1. hexagonal AlN (P63mc) with Te substituting for 6.25% of the N atoms (3.0×10²¹ cm⁻³), periodic neutral impurities, r2SCAN lattice of the undoped host, spin-orbit coupling neglected: LAK on r2SCAN geometries (remark: not checked against measurements; the structure may be peculiar to so small a cell) computed mean energy of the minority-spin Te p level in the gap relative to the VBM 0.91 eV, computed minority-spin Te p in-gap band minimum relative to the VBM 0.59 eV, computed upper edge of the minority-spin Te p in-gap level relative to the VBM 1.40 eV, filling of the minority-spin tellurium p level in the gap 100 %, share on Te of the minority-spin Te p level in the gap 47 %